Relaxed structures from a DFT study of interstitial F at the Sb core of the 30° Shockley partial in GaSb (F-43m)

They can include metastable forms and reference structures, such as a clean host or a free molecule. Learned potentials proposed many of the starting structures, and made any amorphous part.

The defect in the dipole's cell (FGa288Sb288, charge -1), relaxed in r2SCAN:
577
Lattice="23.1983 -21.2788 1.0439 21.9976 21.2788 -0.9209 0 0 17.3492" pbc="T T T"
Sb 13.516 10.178 -0.388
Ga 31.078 11.079 -0.314
Sb 18.605 6.637 -0.198
Sb 26.131 6.626 -0.165
Ga 21.115 7.512 -0.163
Ga 28.625 7.509 -0.223
Sb 21.088 10.168 -0.177
Sb 28.595 10.161 -0.227
Ga 23.594 11.049 -0.171
Ga 16.042 11.053 -0.249
Sb 16.069 13.718 -0.22
Ga 26.098 14.594 -0.165
Sb 23.708 3.085 -0.079
Ga 18.667 3.982 -0.126
Ga 26.201 3.973 -0.107
Sb 23.597 13.706 -0.133
Ga 18.593 14.595 -0.144
Sb 26.132 17.249 -0.086
Sb 18.658 17.253 -0.055
Ga 21.181 18.153 -0.026
Ga 16.432 0.443 0.059
Ga 23.827 0.432 0.051
Sb 13.984 -0.466 0.178
Ga 14.022 -3.128 0.297
Ga 29.064 -3.096 0.263
Sb 31.691 -7.505 0.433
Sb 34.226 -3.878 0.432
Ga 11.61 -6.786 0.495
Ga 34.209 -6.564 0.534
Sb 11.609 -4.173 0.537
Sb 9.083 -7.569 0.64
Ga 6.625 -3.122 0.778
Ga 36.772 -3.037 0.928
Sb 6.69 -0.452 0.969
Ga 4.246 0.466 1.033
Sb 44.588 -0.459 1.186
Ga 42.115 0.445 1.249
Sb 4.574 3.113 1.307
Sb 36.931 -0.391 1.405
Ga 7.134 3.973 1.389
Sb 7.184 6.639 1.484
Ga 37.317 4.056 1.621
Sb 37.355 6.694 1.657
Ga 9.72 7.494 1.692
Sb 10.286 -0.653 1.822
Sb 12.354 3.02 1.843
Sb 34.831 3.221 1.824
Ga 32.361 7.57 1.796
Sb 32.342 10.209 1.824
Ga 12.255 11.096 1.753
Ga 14.852 3.965 1.95
Sb 14.808 6.628 1.862
Sb 29.888 6.638 1.936
Sb 17.31 10.174 1.933
Ga 27.343 11.044 1.95
Ga 29.947 3.982 2.003
Sb 22.374 6.625 2.014
Ga 17.325 7.514 1.955
Ga 24.875 7.507 2.005
Sb 24.845 10.16 1.994
Ga 19.826 11.053 1.989
Sb 19.842 13.712 2.028
Sb 27.338 13.695 1.984
Ga 22.353 14.598 2.046
Sb 32.518 -0.436 2.129
Sb 19.941 3.091 2.066
Sb 27.463 3.089 2.064
Ga 22.441 3.971 2.077
Sb 22.407 17.255 2.135
Ga 24.916 18.154 2.111
Sb 25.131 -0.454 2.21
Ga 20.088 0.441 2.24
Ga 27.622 0.435 2.166
Sb 17.602 -0.448 2.284
Ga 12.622 0.389 2.288
Sb 20.263 -18.167 2.382
Ga 22.768 -17.268 2.35
Sb 22.835 -14.612 2.43
Ga 25.347 -13.727 2.443
Ga 22.83 -6.641 2.439
Sb 22.769 -3.987 2.369
Ga 17.745 -3.102 2.394
Ga 25.271 -3.107 2.373
Ga 17.849 -13.707 2.493
Sb 17.853 -11.058 2.519
Sb 25.37 -11.069 2.473
Ga 20.352 -10.176 2.472
Ga 27.886 -10.19 2.521
Sb 20.329 -7.523 2.454
Sb 27.877 -7.53 2.493
Ga 15.31 -6.651 2.533
Sb 15.262 -3.998 2.477
Sb 30.352 -3.98 2.476
Ga 32.861 -3.053 2.528
Ga 30.392 -6.64 2.575
Ga 10.326 -3.15 2.638
Sb 32.942 -11.102 2.685
Ga 12.849 -10.208 2.657
Sb 12.829 -7.567 2.685
Sb 35.476 -7.502 2.739
Ga 34.807 0.708 2.658
Ga 7.832 -6.699 2.828
Sb 7.856 -4.061 2.894
Ga 38.009 -6.654 2.981
Sb 38.064 -3.993 3.07
Ga 8.192 0.416 3.053
Ga 40.613 -3.128 3.167
Sb 3.063 -0.456 3.211
Ga 0.587 0.451 3.282
Sb 40.884 -0.473 3.401
Ga 38.419 0.393 3.503
Sb 8.431 3.054 3.551
Sb 38.539 3.084 3.732
Ga 36.112 7.564 3.843
Ga 10.991 3.882 3.923
Sb 10.996 6.573 3.896
Ga 33.625 4.174 3.984
Sb 33.59 6.781 3.978
Ga 13.514 7.499 4.004
Sb 13.517 10.179 3.95
Ga 31.095 11.061 4.021
Sb 18.597 6.628 4.14
Ga 28.635 7.521 4.11
Sb 28.6 10.171 4.108
Ga 16.039 11.061 4.09
Sb 16.06 13.728 4.122
Sb 16.147 3.085 4.16
Sb 31.209 3.093 4.156
Ga 18.659 3.971 4.214
Ga 26.203 3.971 4.228
Sb 26.142 6.626 4.169
Ga 21.108 7.508 4.175
Sb 21.087 10.165 4.159
Ga 23.594 11.051 4.166
Sb 23.606 13.708 4.202
Ga 18.585 14.597 4.2
Ga 26.11 14.598 4.171
Ga 31.276 0.411 4.308
Sb 23.713 3.087 4.255
Sb 18.64 17.255 4.296
Sb 26.159 17.256 4.252
Ga 21.161 18.152 4.317
Sb 21.391 -0.45 4.393
Sb 28.807 -0.455 4.389
Ga 16.278 0.437 4.425
Ga 23.877 0.436 4.37
Sb 24.003 -18.163 4.511
Ga 26.528 -17.268 4.527
Ga 21.506 -3.103 4.527
Sb 13.779 -0.476 4.541
Ga 19.022 -17.273 4.57
Sb 19.085 -14.615 4.642
Sb 26.599 -14.609 4.615
Ga 21.585 -13.726 4.607
Sb 21.6 -11.068 4.638
Ga 24.107 -10.185 4.638
Sb 24.089 -7.529 4.617
Ga 26.599 -6.652 4.646
Ga 19.074 -6.643 4.624
Sb 19.016 -3.991 4.558
Sb 26.543 -3.997 4.566
Ga 14 -3.122 4.648
Ga 29.049 -3.101 4.607
Ga 29.124 -13.73 4.684
Sb 29.158 -11.065 4.705
Ga 16.605 -10.177 4.697
Sb 16.581 -7.529 4.685
Sb 14.118 -11.082 4.79
Ga 31.683 -10.182 4.826
Sb 31.697 -7.503 4.769
Ga 11.547 -6.635 4.843
Sb 34.244 -3.88 4.766
Ga 34.218 -6.566 4.868
Sb 11.511 -3.97 4.856
Sb 9.075 -7.572 4.978
Ga 6.671 -3.139 5.105
Ga 36.814 -3.081 5.244
Sb 6.908 -0.473 5.229
Ga 34.895 0.702 5.171
Ga 4.416 0.449 5.343
Sb 44.512 -0.458 5.55
Ga 42.034 0.447 5.631
Sb 4.597 3.109 5.637
Sb 37.177 -0.462 5.688
Ga 7.144 3.978 5.705
Sb 7.192 6.643 5.811
Ga 37.344 4.06 5.915
Sb 37.365 6.696 5.986
Ga 9.724 7.497 6.024
Sb 34.873 3.2 6.073
Ga 12.255 11.098 6.09
Sb 12.316 3.018 6.188
Sb 14.797 6.614 6.204
Ga 32.354 7.579 6.182
Sb 32.34 10.214 6.185
Ga 14.839 3.945 6.293
Ga 29.938 3.986 6.302
Sb 22.377 6.625 6.348
Sb 29.881 6.641 6.274
Ga 17.317 7.504 6.293
Ga 24.878 7.505 6.337
Sb 17.307 10.166 6.267
Sb 24.843 10.158 6.329
Ga 19.825 11.046 6.325
Ga 27.342 11.037 6.29
Sb 27.329 13.686 6.329
Sb 32.745 -0.378 6.41
Sb 19.947 3.091 6.4
Sb 27.456 3.089 6.404
Ga 22.446 3.971 6.412
Sb 19.845 13.704 6.36
Ga 22.356 14.595 6.379
Ga 24.919 18.157 6.438
Ga 20.12 0.44 6.536
Ga 27.574 0.435 6.548
Sb 22.411 17.252 6.462
Sb 17.642 -0.456 6.554
Sb 25.098 -0.458 6.573
Sb 20.248 -18.166 6.725
Ga 22.759 -17.267 6.692
Sb 22.767 -3.99 6.71
Ga 17.754 -3.108 6.718
Ga 25.267 -3.11 6.713
Sb 22.829 -14.61 6.77
Ga 17.857 -13.704 6.824
Ga 25.342 -13.721 6.782
Sb 25.371 -11.062 6.811
Ga 20.354 -10.176 6.812
Sb 20.328 -7.524 6.796
Sb 27.887 -7.519 6.83
Ga 22.828 -6.643 6.78
Sb 15.275 -4.012 6.799
Sb 30.375 -3.958 6.807
Ga 32.889 -3.014 6.85
Ga 12.56 0.408 6.764
Sb 17.856 -11.056 6.857
Ga 27.889 -10.182 6.861
Ga 15.32 -6.663 6.859
Ga 30.406 -6.624 6.908
Sb 32.943 -11.1 7.023
Ga 12.851 -10.219 6.959
Sb 12.838 -7.581 6.951
Sb 35.471 -7.5 7.081
Ga 10.314 -3.251 7.141
Ga 7.824 -6.717 7.172
Ga 38.001 -6.649 7.332
Sb 7.822 -4.079 7.263
Sb 38.043 -3.985 7.437
Ga 40.587 -3.115 7.517
Sb 3.098 -0.451 7.482
Ga 7.941 0.462 7.512
Ga 0.626 0.454 7.565
Sb 10.296 -0.67 7.793
Sb 40.761 -0.451 7.792
Ga 38.276 0.484 7.939
Sb 8.393 3.08 7.898
Sb 38.509 3.143 8.083
Sb 10.984 6.577 8.237
Ga 36.112 7.561 8.176
Ga 10.976 3.888 8.275
Ga 33.64 4.009 8.295
Sb 33.626 6.666 8.303
Ga 13.508 7.498 8.343
Sb 13.516 10.178 8.286
Sb 28.594 10.158 8.448
Ga 16.041 11.052 8.425
Ga 31.077 11.071 8.362
Sb 16.169 3.084 8.495
Sb 31.174 3.121 8.482
Ga 18.67 3.981 8.547
Sb 18.605 6.636 8.476
Sb 26.13 6.625 8.509
Ga 21.115 7.512 8.511
Ga 28.625 7.507 8.451
Sb 21.087 10.167 8.498
Ga 23.594 11.048 8.503
Sb 16.069 13.717 8.454
Sb 23.595 13.704 8.542
Ga 18.592 14.595 8.53
Ga 26.096 14.592 8.511
Ga 31.402 0.478 8.553
Sb 23.71 3.084 8.594
Ga 26.201 3.972 8.567
Sb 26.123 17.247 8.592
Sb 18.656 17.253 8.619
Ga 21.178 18.153 8.648
Sb 21.348 -0.452 8.74
Sb 28.911 -0.447 8.688
Ga 16.459 0.444 8.73
Ga 23.833 0.431 8.722
Sb 24.011 -18.162 8.841
Sb 14.015 -0.484 8.824
Ga 19.018 -17.267 8.915
Ga 26.535 -17.268 8.856
Sb 26.602 -14.609 8.945
Ga 21.582 -13.724 8.947
Sb 19.006 -3.991 8.897
Sb 26.553 -3.987 8.901
Ga 21.497 -3.104 8.865
Ga 29.064 -3.097 8.938
Sb 19.079 -14.61 8.983
Ga 29.13 -13.74 9.018
Sb 21.603 -11.066 8.976
Sb 29.158 -11.071 9.042
Ga 16.596 -10.186 9.036
Ga 24.11 -10.182 8.976
Sb 16.57 -7.536 9.026
Sb 24.096 -7.525 8.954
Ga 19.063 -6.644 8.963
Ga 26.607 -6.645 8.982
Ga 14.034 -3.147 8.977
Sb 14.1 -11.072 9.124
Sb 31.691 -7.504 9.108
Sb 34.226 -3.877 9.107
Ga 31.681 -10.182 9.163
Ga 11.613 -6.825 9.171
Ga 34.209 -6.563 9.209
Sb 11.624 -4.215 9.185
Sb 9.08 -7.577 9.317
Ga 6.612 -3.123 9.45
Ga 36.772 -3.036 9.602
Sb 6.652 -0.45 9.624
Ga 4.214 0.474 9.722
Sb 44.582 -0.458 9.852
Ga 42.111 0.447 9.918
Sb 4.569 3.117 9.986
Sb 36.932 -0.39 10.079
Ga 7.132 3.974 10.068
Sb 7.182 6.64 10.161
Ga 37.317 4.056 10.296
Sb 37.355 6.694 10.331
Ga 9.718 7.495 10.369
Ga 12.255 11.096 10.427
Sb 12.362 3.039 10.507
Sb 34.831 3.221 10.499
Sb 14.811 6.632 10.537
Ga 32.361 7.566 10.471
Sb 32.343 10.203 10.5
Ga 14.867 3.971 10.624
Sb 29.887 6.635 10.61
Ga 17.328 7.516 10.63
Sb 17.311 10.175 10.608
Ga 27.343 11.042 10.625
Sb 10.366 -0.677 10.726
Sb 19.945 3.091 10.739
Sb 27.462 3.088 10.739
Ga 22.444 3.972 10.75
Ga 29.947 3.98 10.678
Sb 22.376 6.626 10.688
Ga 24.877 7.507 10.679
Sb 24.844 10.16 10.668
Ga 19.827 11.053 10.663
Sb 19.84 13.711 10.702
Sb 27.336 13.692 10.66
Ga 22.35 14.596 10.721
Sb 32.518 -0.435 10.805
Ga 27.621 0.434 10.841
Sb 22.4 17.253 10.81
Ga 24.907 18.152 10.789
Sb 17.631 -0.452 10.948
Sb 25.131 -0.455 10.885
Ga 12.736 0.43 10.942
Ga 20.11 0.442 10.909
Ga 22.766 -17.267 11.024
Sb 22.77 -3.988 11.044
Ga 25.271 -3.107 11.048
Sb 20.261 -18.167 11.056
Sb 22.833 -14.611 11.105
Ga 25.345 -13.726 11.117
Sb 25.369 -11.068 11.148
Ga 20.352 -10.177 11.147
Sb 20.329 -7.524 11.129
Ga 22.83 -6.642 11.114
Ga 17.756 -3.106 11.065
Ga 17.849 -13.708 11.168
Sb 17.854 -11.059 11.194
Ga 27.885 -10.19 11.198
Sb 27.877 -7.53 11.169
Ga 15.319 -6.663 11.205
Sb 15.276 -4.01 11.152
Sb 30.351 -3.98 11.151
Ga 32.861 -3.053 11.203
Ga 12.856 -10.233 11.327
Ga 30.392 -6.64 11.25
Ga 10.345 -3.265 11.301
Ga 34.808 0.708 11.333
Sb 32.941 -11.101 11.361
Sb 12.845 -7.598 11.352
Sb 35.476 -7.502 11.413
Ga 7.83 -6.703 11.505
Sb 7.844 -4.062 11.567
Ga 38.009 -6.654 11.656
Sb 38.063 -3.992 11.744
Ga 8.107 0.428 11.712
Ga 40.612 -3.127 11.841
Sb 3.027 -0.458 11.886
Ga 0.561 0.454 11.954
Sb 40.884 -0.472 12.074
Ga 38.419 0.394 12.177
Sb 8.441 3.05 12.223
Sb 38.538 3.085 12.407
Ga 36.113 7.561 12.521
Ga 11.006 3.875 12.604
Sb 10.996 6.569 12.57
Sb 13.517 10.179 12.624
Ga 33.625 4.173 12.659
Sb 33.59 6.78 12.653
Ga 13.515 7.499 12.679
Ga 31.095 11.06 12.694
Sb 16.157 3.086 12.835
Sb 31.208 3.093 12.831
Sb 18.601 6.631 12.815
Sb 26.141 6.626 12.844
Ga 21.111 7.51 12.849
Ga 28.635 7.519 12.785
Sb 21.088 10.167 12.834
Sb 28.6 10.169 12.783
Ga 16.039 11.061 12.764
Ga 23.595 11.051 12.84
Sb 16.059 13.728 12.797
Ga 26.108 14.598 12.846
Sb 23.713 3.087 12.93
Ga 18.666 3.974 12.887
Ga 26.203 3.971 12.903
Sb 23.604 13.708 12.876
Ga 18.584 14.597 12.875
Sb 26.16 17.255 12.924
Ga 23.877 0.436 13.047
Ga 31.275 0.411 12.984
Sb 18.638 17.255 12.971
Ga 21.159 18.152 12.994
Sb 28.805 -0.455 13.066
Sb 21.393 -0.45 13.072
Ga 16.321 0.436 13.083
Sb 23.997 -18.162 13.186
Ga 19.021 -17.272 13.245
Ga 26.522 -17.264 13.205
Sb 19.018 -3.991 13.236
Sb 26.542 -3.996 13.241
Ga 21.508 -3.102 13.203
Sb 13.839 -0.476 13.194
Sb 19.084 -14.614 13.318
Sb 26.596 -14.607 13.29
Ga 21.584 -13.725 13.282
Sb 21.599 -11.067 13.313
Ga 24.106 -10.184 13.313
Sb 24.088 -7.528 13.293
Ga 26.598 -6.652 13.322
Ga 19.075 -6.643 13.3
Ga 14.01 -3.129 13.315
Ga 29.048 -3.1 13.282
Ga 29.123 -13.733 13.362
Sb 29.157 -11.067 13.38
Ga 16.605 -10.179 13.374
Sb 16.583 -7.531 13.364
Sb 31.697 -7.504 13.444
Sb 34.245 -3.88 13.441
Sb 14.12 -11.085 13.47
Ga 31.683 -10.183 13.502
Ga 11.567 -6.674 13.504
Ga 34.217 -6.567 13.543
Sb 11.539 -4.025 13.517
Sb 9.08 -7.574 13.652
Ga 6.669 -3.125 13.781
F 10.108 -0.643 13.758
Ga 34.897 0.701 13.846
Ga 36.815 -3.08 13.919
Sb 6.85 -0.461 13.894
Ga 4.372 0.449 14.013
Sb 44.504 -0.458 14.229
Ga 42.029 0.447 14.309
Sb 4.59 3.106 14.312
Sb 37.179 -0.462 14.363
Ga 7.145 3.96 14.386
Sb 7.192 6.631 14.486
Ga 37.344 4.061 14.592
Sb 34.874 3.2 14.748
Sb 37.364 6.697 14.666
Ga 9.724 7.49 14.701
Ga 12.254 11.096 14.765
Sb 12.342 3.039 14.863
Sb 14.806 6.627 14.878
Sb 29.881 6.642 14.95
Ga 32.354 7.58 14.856
Sb 17.311 10.172 14.942
Sb 32.341 10.215 14.86
Ga 14.857 3.964 14.967
Ga 29.937 3.987 14.977
Sb 22.377 6.625 15.024
Ga 17.324 7.512 14.967
Ga 24.877 7.504 15.012
Sb 24.842 10.157 15.004
Ga 19.828 11.049 15
Ga 27.341 11.036 14.964
Sb 19.846 13.707 15.035
Sb 27.329 13.684 15.002
Sb 32.745 -0.378 15.085
Sb 19.947 3.091 15.077
Sb 27.456 3.089 15.08
Ga 22.446 3.971 15.088
Ga 22.357 14.596 15.054
Sb 22.413 17.252 15.136
Ga 24.921 18.156 15.111
Sb 17.64 -0.453 15.238
Ga 20.118 0.441 15.216
Ga 27.572 0.435 15.224
Sb 25.095 -0.457 15.252
Sb 20.246 -18.166 15.4
Ga 22.756 -17.267 15.368
Sb 22.828 -14.61 15.445
Sb 22.765 -3.989 15.388
Ga 17.753 -3.105 15.393
Ga 25.266 -3.109 15.389
Ga 12.662 0.442 15.398
Ga 17.856 -13.704 15.501
Ga 25.34 -13.72 15.458
Sb 17.855 -11.055 15.535
Sb 25.37 -11.061 15.486
Ga 20.352 -10.175 15.488
Ga 27.888 -10.182 15.536
Sb 20.326 -7.522 15.474
Sb 27.887 -7.52 15.505
Ga 15.319 -6.659 15.534
Ga 22.826 -6.643 15.456
Sb 15.273 -4.006 15.477
Sb 30.375 -3.958 15.482
Ga 32.889 -3.014 15.525
Ga 12.852 -10.218 15.64
Sb 12.839 -7.581 15.636
Ga 30.406 -6.624 15.583
Sb 32.943 -11.105 15.697
Sb 35.471 -7.502 15.755
Ga 7.821 -6.715 15.843
Ga 10.331 -3.302 15.786
Sb 10.294 -0.671 15.832
Sb 7.824 -4.079 15.932
Ga 38.001 -6.65 16.008
Sb 38.043 -3.986 16.112
Ga 40.588 -3.116 16.193
Sb 3.087 -0.453 16.162
Ga 0.62 0.454 16.245
Ga 7.943 0.457 16.177
Sb 40.763 -0.452 16.471
Ga 38.278 0.483 16.616
Sb 8.407 3.071 16.578
Sb 38.51 3.142 16.759
Sb 10.987 6.57 16.911
Ga 36.11 7.567 16.855
Ga 10.99 3.878 16.96
Ga 33.64 4.011 16.97
Sb 33.626 6.668 16.978
Ga 13.508 7.498 17.017
Ga 31.403 0.478 17.228
Sb 16.167 3.086 17.173
Sb 31.175 3.121 17.157
Sb 21.339 -0.45 17.423
Sb 28.911 -0.446 17.362
Sb 24.011 -18.162 17.516
Ga 26.535 -17.267 17.531
Ga 21.493 -3.102 17.542
Ga 19.018 -17.268 17.591
Sb 26.602 -14.609 17.62
Ga 21.582 -13.724 17.623
Sb 24.096 -7.525 17.629
Ga 19.059 -6.641 17.64
Sb 19 -3.987 17.576
Sb 26.554 -3.987 17.576
Sb 19.08 -14.61 17.659
Ga 29.132 -13.743 17.691
Sb 21.603 -11.066 17.651
Sb 29.159 -11.073 17.715
Ga 16.593 -10.181 17.712
Ga 24.11 -10.182 17.652
Sb 16.565 -7.53 17.704
Ga 26.607 -6.644 17.656
Sb 14.097 -11.065 17.808
Ga 31.682 -10.184 17.837
